Crystal; Symmetry; System; Method; Remark; Substitutional energy [eV]
platinum monoboride; No. 166; copper-on-platinum substitution, substitution level 1/14; DFT-HSE06; -; 1.35
Hf5Te4; No. 87; silver-on-hafnium substitution (13-fold site), substitution level 1/15; vdW-DF-cx; doubtful: it includes the strain energy of another functional's geometry; 1.59
Al3In5PSb7; No. 6; tin-on-antimony substitution (site 4 of 7), substitution level 1/14; MACE-MPA-0 (machine-learned potential); -; 0.51
SnSb11; P3m1; Ge substituting for Sn, 1 in 4; DFT-PBEsol; -; 0.27
CuGaY4Zn2; No. 166; magnesium-on-zinc substitution, substitution level 1/8; PET-OMat-S (machine-learned potential); -; 0.64
chalcopyrite zinc germanium phosphide; -; gold-on-germanium substitution, substitution level 1/8; DFT-PBEsol; doubtful; 1.71
Cd2Hg4Se3Te3; No. 8; gallium-on-mercury substitution (next to 2 Se and 2 Te), substitution level 1/12; SevenNet-0 (machine-learned potential); -; -0.65
Bi3InS6; No. 8; phosphorus-on-sulfur substitution (site 3 of 6), substitution level 1/18; r2SCAN+D3(BJ); -; 2.08